bare W(110), reaction CHO2* → CHO* + O* at a full inhibitor layer of HCOOH (bound by HCOOH → CHO2* + ½ H2; 7.4 per nm²), 1.48 nm² cell / transition-state theory on optB88-vdW//r²SCAN+rVV10 (remark: r2SCAN+rVV10 missed its lab check on layers' densities and losses; a higher saddle may lie on the way; the loss may only thin the layer; the product can fall back, so it assumes a further step that takes 1 s; the products may lie far above their lowest places; with estimated vibrations) / log10 of the net rate per site in s⁻¹, ignoring competing reactions (150 °C) -18.4 / log10 of the net rate per site in s⁻¹, ignoring competing reactions (250 °C) -14.9 / log10 of the net rate per site in s⁻¹, ignoring competing reactions (350 °C) -12.6 / log10 of the net rate per site in s⁻¹, ignoring competing reactions (450 °C) -10.9
pseudomorphic niobium on silver (111) / RPBE (remark: the same calculation in r2SCAN+rVV10 missed its lab check on wetting) / energy per atom to add monolayer 1 from the unstrained bulk metal (negative if it wets) 1.28 eV / energy per atom to add monolayer 2 from the unstrained bulk metal -0.18 eV / energy per atom to add monolayer 3 from the unstrained bulk metal 0.11 eV / change in surface energy from the first monolayer, against the bulk metal 2.67 J/m² / binding energy per atom of the first monolayer against free atoms (positive if bound) 5.11 eV / energy per atom to bury the first monolayer under the substrate's top layer -0.62 eV
Sc-doped wurtzite AlN with Sc on 20.8% of cation sites, zero external stress, random alloy modelled by one Al₃₈Sc₁₀N₄₈ SQS / HSE06 (remark: the same calculation in r2SCAN+rVV10 missed its lab check) / optical permittivity perpendicular to c 4.52 / optical permittivity along c 4.71
clean Ir(111), surface Ir atom (bonded to 9 Ir, and to Cl and Si of the adsorbate; 0.1 Å above the adsorbate-free surface's top heavy atom) beside reacted SiHCl3 (split into Cl2Si (on Ir), H (on Ir) and Cl (on Ir)), adsorption density 0.98 nm⁻² / r²SCAN on r²SCAN+rVV10 geometries (remark: other products may be lower) / Bader charge of Ir (ground state) 0.03 e / Bader charge of Ir (with the core hole, counting its charge) -0.12 e